Computed values

PBEsol (partly with r²SCAN force constants) + T-matrix and Boltzmann transport predicts that bromine incorporated on the carbon sublattice in 3C-carborundum (No. 216) (+1 charge state, 1 × 10²⁰ defects per cm³, excluding phonon scattering by free carriers) (remark: the same calculation in r2SCAN missed its lab check on dopants that give free carriers; the defect's scattering is probably a little low; may not be converged in the phonon mesh; from a small supercell, whose images affect the defect strongly) has a lattice thermal conductivity at 300 K with a boundary scattering length of 20 nm of 28.4 W m⁻¹ K⁻¹, a lattice thermal conductivity at 300 K with a boundary scattering length of 100 nm of 58.9 W m⁻¹ K⁻¹ and a lattice thermal conductivity at 300 K with a boundary scattering length of 1000 nm of 91.3 W m⁻¹ K⁻¹.